Simulation summary

We ran PET-OMat-S+D3(BJ) (machine-learned potential) on In4Ga4S3Se5 (P3m1, no. 156) and found that its formation energy is -0.5 eV per atom.

When Li2CuIn (Fm-3m) is calculated with PBEsol+D3(BJ), the formation energy is -0.2 eV per atom.

When K3IBr2 (P-3m1, no. 164) is calculated with MACE-MPA-0 (machine-learned potential), the formation energy is -1.8 eV per atom.

When Ge7C (P-43m) is calculated with SevenNet-l3i5 (machine-learned potential), the formation energy is 0.3 eV per atom.

We ran PET-OMat-S (machine-learned potential) on Mg3Zn2Cd3Se8 (Pm) and found that its formation energy is -0.9 eV per atom.

When NaCaHfNbO6 (F-43m, no. 216) is calculated with LDA, the formation energy is -3.3 eV per atom.

When Pb2SnHf3O9 (P4/mmm, no. 123) is calculated with PW91 (remark: doubtful: it includes the strain energy of another functional's geometry), the formation energy is -2.6 eV per atom.

We ran LDA on Ga4Se3S (Pm, no. 6) and found that its formation energy is -0.6 eV per atom.

When Ni2Ga3 (P-3m1, no. 164) is calculated with PET-OMat-S (machine-learned potential), the formation energy is -0.4 eV per atom.

We ran PBE+D3 on CuPt-ordered Ga2PAs (R3m) and found that its formation energy is -0.4 eV per atom.

We ran SCAN on TaNSe (C2/m, no. 12) (remark: doubtful: it includes the strain energy of another functional's geometry) and found that its formation energy is -0.8 eV per atom.

When Cr3TiSi4 (R3, no. 146) is calculated with LAK (remark: doubtful: it includes the strain energy of another functional's geometry), the formation energy is 0.0 eV per atom.

We ran GGA-PBE on MgFe6Ga6 (P6/mmm, no. 191) (remark: doubtful: it includes the strain energy of another functional's geometry) and found that its formation energy is -0.2 eV per atom.

We ran MACE-MPA-0+D3(BJ) (machine-learned potential) on InSbSe3 (R3m) and found that its formation energy is -0.4 eV per atom.

When Ga4PAs3 (R3m, no. 160) is calculated with r²SCAN (remark: doubtful: it includes the strain energy of another functional's geometry), the formation energy is -0.5 eV per atom.

When LaFe2BSi (Cmcm, no. 63) is calculated with GGA-PBE, the formation energy is -0.3 eV per atom.

We ran r²SCAN on Rb2LiSbI6 (Fm-3m) and found that its formation energy is -1.2 eV per atom.

We ran PET-OMAD-S (machine-learned potential) on rock-salt LaN and found that its formation energy is -1.1 eV per atom. Experiment gives it a formation enthalpy of -72 kcal/mol, or -1.56 eV/atom (298 K).

We ran PET-OMat-S (machine-learned potential) on Y5AsSe3Te3 (P3m1, no. 156) (remark: doubtful: it includes the strain energy of another functional's geometry) and found that its formation energy is -1.0 eV per atom.

We ran MACE-MPA-0+D3(BJ) (machine-learned potential) on HgZnS2 (P63mc, no. 186) and found that its formation energy is -0.5 eV per atom.

We ran MACE-MPA-0 (machine-learned potential) on PdNi3SiGe3 (Pm, no. 6) and found that its formation energy is -0.4 eV per atom.

We ran LDA on HfSnSe4 (Cmmm, no. 65) (remark: doubtful: it includes the strain energy of another functional's geometry) and found that its formation energy is -0.7 eV per atom.

We ran r²SCAN on Hf3CN2 (Cmmm, no. 65) and found that its formation energy is -1.7 eV per atom.

When Li4VF8 (P2, no. 3) is calculated with PBE+U, the formation energy is -3.1 eV per atom.

We ran PET-OMat-S (machine-learned potential) on Co4HfZrSi4 (C2/m, no. 12) and found that its formation energy is -0.8 eV per atom.

We ran r²SCAN on Pb2Cd2SnS5 (R3m, no. 160) and found that its formation energy is -0.6 eV per atom.

When CsLiNb2O6 (R3m, no. 160) is calculated with GGA-PBE, the formation energy is -2.4 eV per atom.

We ran PET-OMat-S (machine-learned potential) on LaRu3Pb2 (P6/mmm) and found that its formation energy is 0.2 eV per atom.

When Cr2Se3 (R-3, no. 148) is calculated with MACE-MPA-0 (machine-learned potential), the formation energy is -0.5 eV per atom. As measured, Cr2Se3 (phase not stated) has a formation enthalpy of -268 kJ/mol (derived from transport rate data, chemical transport rates).

We ran PBE+U on Li2NiF4 (Imma, no. 74) and found that its formation energy is -2.8 eV per atom.

When V6OsGe (Pm-3, no. 200) is calculated with MACE-MPA-0 (machine-learned potential), the formation energy is -0.3 eV per atom.

When lithiophilite (LiMnPO4) is calculated with PBE+U, the formation energy is -2.6 eV per atom.